1. Sr9P5N12 (C2/m): HSE06 volume 16 Å3/atom
2. rhombohedral Al3NiCo3Fe (#166): PBE calculated energy band gap 0.0 eV
3. HgSiH4 (P21/m): r2SCAN+D4 net magnetization 0.0 μB per atom
4. trigonal AlBaCsF6 (#156): HSE06 calculated smallest direct gap 8.65 eV, density ρ 4.27 g/cm^3, decomposition energy (negative if stable) 37 meV/atom